Simulation summary

monoclinic Ba₂Pt₂In₃ (C2/m, No. 12) by r²SCAN => imaginary dielectric function ε_2 (interband only) at 0.5 eV 41, imaginary dielectric function ε_2 (interband only) at 0.75 eV 34, imaginary dielectric function ε_2 (interband only) at 1 eV 30, imaginary dielectric function ε_2 (interband only) at 1.25 eV 23, imaginary dielectric function ε_2 (interband only) at 1.5 eV 19, imaginary dielectric function ε_2 (interband only) at 2 eV 17
tetragonal Cs₂UI₂Cl₄ (I4/mmm, No. 139) by HSE => largest absolute integrated magnetization in any U atomic sphere 1.86 μB
cubic Ag₃InTiTe₄ (P4̄3m, No. 215) by r2SCAN+rVV10 => energy offset between the first and second valence bands 0.00 eV
monoclinic Tl₂Hg₃F₈ (C2/m, No. 12) by r²SCAN => energy offset between the first and second valence bands 0.06 eV
MgZn2-type ScRe₂ by r²SCAN => imaginary dielectric function ε_2 (interband only) at 3 eV 17, imaginary dielectric function ε_2 (interband only) at 5 eV 12
cubic NiIrP (F4̄3m, No. 216) by r²SCAN => Re ε_r at 633 nm wavelength -6.6, ε″(633 nm) 16
monoclinic PaZrSe₄ (C2/m, No. 12) by r2SCAN+rVV10 => NN Zr–Se separation 2.69 Å, NN Pa–Se separation 2.82 Å
tetragonal Sc₂Cr₂Ge₂C (I4/mmm, No. 139) by r²SCAN => bulk modulus K 101 GPa
NbVW6 (Cmmm) by r²SCAN (remark: metallic, and in good metals electrons carry most of the heat) => B/G 2.23, longitudinal acoustic velocity 5.28 km s⁻¹, transverse sound velocity 2.79 km s⁻¹, mean sound speed 3.12 km s⁻¹, θ_D 371 K, minimum lattice thermal conductivity 0.96 W/m-K
BaHgUBr6 (P-31c) by r2SCAN+rVV10 => normalized first moment of the occupied U 5f projected density of states about the VBM -1.18 eV, Br 4p orbital occupancy per atom 5.4, normalized first moment of the occupied Br 4p projected density of states about the VBM -3.01 eV
Cs3Rb2NaBr6 (C2/m) by r2SCAN+rVV10 => cell volume per atom 40.6 Å³/atom
monoclinic CoSe₂ (C2/m, No. 12) by r²SCAN => NN Co–Se separation 2.33 Å